- asymmetric 35.4° grain boundary (1 -4 1)/(-11 -4 5) (Σ27) in fcc Ir: LAK + Landauer transport (remark: the same calculation in r2SCAN missed its lab check; a form of nearly equal energy has another resistance) specific resistance 0.649 fΩ m², mean electron reflection probability (incident from the (1 -4 1) grain) 56.9 %, mean electron reflection probability (incident from the (-11 -4 5) grain) 56.1 %, Landauer conductance per area 0.8707 ×10¹⁵ S/m²
- Σ13 (320)[001] symmetric tilt grain boundary in bcc Ta: PBEsol + Landauer transport (remark: the same calculation in r2SCAN missed its lab check) specific resistance 0.566 fΩ m², mean electron reflection probability 50.1 %, Landauer conductance per area 0.8846 ×10¹⁵ S/m²